First-principles data

[r2SCAN meta-GGA] MoSrO4 (Cmcm): energy above the convex hull = 64 meV per atom, cohesive energy = 5.84 eV atom⁻¹, mass per unit volume = 4.14 g/cm3; vs observed: MoSrO4 (I41/a): density 4.662 g/cm³ (298 K)
[r2SCAN+U+rVV10] Tl2MnCl4 (P21/m): maximum spin moment within an atomic sphere = 4.28 Bohr magnetons